Calculated properties

Crystal; Symmetry; Case; Functional; Remark; Result
LiAgCO3; P21; -; SevenNet-0 (machine-learned potential); doubtful: the cell and its end members may not have kept one structure; E_mix (ref. Ag2CO3 and Li2CO3, both P21/m) 18.07 meV atom⁻¹
nickel aluminum germanide (Ni9Al2Ge); P-3m1; (0001)-oriented surface, t_film = 18.3 Å; PBEsol; -; surface energy γ 2.28 J/m²
RhIrO4; Cmmm; (100) surface, 12.8 Å film; PBE; -; workfunction 6.37 eV
Ti3Ta3C4N2; P4mm; neutral nitrogen vacancy (next to 2 Ta and 4 Ti), supercell size: 48 atoms; LDA; -; DOS within ~0.4 eV of EF 0.359 states/eV per atom